{"formula": "Zn2(BO3)(OH)", "sg": "P21, monoclinic", "case": "(10-1) surface, OH termination above Zn", "xc": "r²SCAN", "O surface-atom displacement along the outward normal, referenced to the slab center [angstrom]": -0.73, "H surface-atom displacement along the outward normal, referenced to the slab center [angstrom]": 0.06}
{"formula": "CoSn", "sg": "P6/mmm", "case": "(10-11) surface, ending in half a plane of Co over Sn", "xc": "r²SCAN", "Co surface-atom displacement along the outward normal, referenced to the slab center [angstrom]": -0.21}
{"formula": "YbSe2", "sg": "P4/nmm, tetragonal", "case": "(100) surface, half a layer of YbSe2 termination above YbSe2", "xc": "r²SCAN", "Yb surface-atom displacement along the outward normal, referenced to the slab center [angstrom]": -0.30}
{"formula": "MgB2C2", "sg": "Cmce, orthorhombic", "case": "(111) surface, B termination above C, B, C and BC", "xc": "r²SCAN", "B surface-atom displacement along the outward normal, referenced to the slab center [angstrom]": -0.17}
{"formula": "TlAgSe", "sg": "Pnma, orthorhombic", "case": "(100) surface, half a layer of Tl termination above AgSe, AgSe and 2 Tl", "xc": "r²SCAN", "Tl surface-atom displacement along the outward normal, referenced to the slab center [angstrom]": -0.24}
{"formula": "La2MgPd2", "sg": "P4/mbm, tetragonal", "case": "(100) surface, half a layer of Mg termination above Pd", "xc": "r²SCAN", "Mg surface-atom displacement along the outward normal, referenced to the slab center [angstrom]": -0.24}
{"formula": "ordered Ta0.2Nb0.8Mo", "sg": "P4/mmm, tetragonal", "case": "(110) surface, TaNb4Mo5 termination above TaNb4Mo5", "xc": "r²SCAN", "Mo surface-atom displacement along the outward normal, referenced to the slab center [angstrom]": -0.05, "Ta surface-atom displacement along the outward normal, referenced to the slab center [angstrom]": -0.09, "Nb surface-atom displacement along the outward normal, referenced to the slab center [angstrom]": -0.04}
{"formula": "BaPbSi2O6", "sg": "Cmcm", "case": "(110) surface, ending in Pb over 2 O", "xc": "r²SCAN", "Pb surface-atom displacement along the outward normal, referenced to the slab center [angstrom]": -0.47}
{"formula": "CuMn(PO4)2", "sg": "P21/m, monoclinic", "case": "(10-1) surface, 2 O termination above O", "xc": "r²SCAN", "O surface-atom displacement along the outward normal, referenced to the slab center [angstrom]": -0.06}
{"formula": "NiAs-type CoSe", "sg": "P63/mmc", "case": "(10-10) surface, ending in Se over 2 Co", "xc": "r²SCAN", "Se surface-atom displacement along the outward normal, referenced to the slab center [angstrom]": 0.05}
{"formula": "La2Ni2Al", "sg": "C2/c", "case": "(110) surface, ending in half a plane of La over Ni", "xc": "r²SCAN", "La surface-atom displacement along the outward normal, referenced to the slab center [angstrom]": -0.34}
{"formula": "KMo2O2Cl7", "sg": "C2/c, monoclinic", "case": "(010) surface, Cl (out of KCl3) termination above O2Cl2, 2 Mo, 2 Cl, KCl2 (out of KCl3) and KCl3", "xc": "r2SCAN+U+rVV10", "Cl surface-atom displacement along the outward normal, referenced to the slab center [angstrom]": 0.01}
{"formula": "BiTi8O7", "sg": "Cmmm, orthorhombic", "case": "(130) surface, half a layer of Bi termination above O", "xc": "r²SCAN", "Bi surface-atom displacement along the outward normal, referenced to the slab center [angstrom]": 0.03}
{"formula": "Mn3AuN", "sg": "Pm-3m", "case": "(111) surface, ending in half a plane of N over Mn3Au", "xc": "r²SCAN", "N surface-atom displacement along the outward normal, referenced to the slab center [angstrom]": -0.22}
{"formula": "La2Al4O9", "sg": "Pbam, orthorhombic", "case": "(010) surface, La termination above 2 O and Al", "xc": "r²SCAN", "La surface-atom displacement along the outward normal, referenced to the slab center [angstrom]": -0.01}
{"formula": "Ruddlesden–Popper Sr3Ru2O7", "sg": "Ccce, orthorhombic", "case": "(110) surface, O (out of SrO2) termination above SrO (out of SrO2) and O", "xc": "r²SCAN", "O surface-atom displacement along the outward normal, referenced to the slab center [angstrom]": -0.07}
{"formula": "Sr2CuO3", "sg": "Immm, orthorhombic", "case": "(101) surface, Sr termination above O", "xc": "r²SCAN", "remark": "The ionisation energy lies outside the usual range, so it may be wrong", "Sr surface-atom displacement along the outward normal, referenced to the slab center [angstrom]": -0.20}
{"formula": "HfMnSb2", "sg": "P-3m1, trigonal", "case": "(0001) surface, half a layer of Mn termination above Sb", "xc": "r²SCAN", "Mn surface-atom displacement along the outward normal, referenced to the slab center [angstrom]": -0.34}
{"formula": "BaCrS2", "sg": "P4/nmm, tetragonal", "case": "(100) surface, BaCrS2 termination above BaCrS2", "xc": "r²SCAN", "Ba surface-atom displacement along the outward normal, referenced to the slab center [angstrom]": -0.29, "Cr surface-atom displacement along the outward normal, referenced to the slab center [angstrom]": -0.07}
{"formula": "Ag2AlF6", "sg": "P21/c, monoclinic", "case": "(010) surface, half a layer of F termination above F, F, Ag, Al, Ag, F, F, 2 F and F", "xc": "r²SCAN", "F surface-atom displacement along the outward normal, referenced to the slab center [angstrom]": -0.21}
{"formula": "YFe2B2", "sg": "I4/mmm, tetragonal", "case": "(101) surface, B termination above Fe", "xc": "r²SCAN", "B surface-atom displacement along the outward normal, referenced to the slab center [angstrom]": -0.23}
{"formula": "L12 VIr3", "case": "(110) surface, half a layer of Ir termination above VIr", "xc": "r²SCAN", "Ir surface-atom displacement along the outward normal, referenced to the slab center [angstrom]": -0.16}
{"formula": "Ce3Ga", "sg": "Pm-3m", "case": "(110) surface, ending in half a plane of Ce over CeGa", "xc": "r²SCAN", "Ce surface-atom displacement along the outward normal, referenced to the slab center [angstrom]": -0.60}
{"formula": "Sc2RuSi2", "sg": "C2/m, monoclinic", "case": "(001) surface, Sc termination above Si", "xc": "r²SCAN", "Sc surface-atom displacement along the outward normal, referenced to the slab center [angstrom]": -0.03}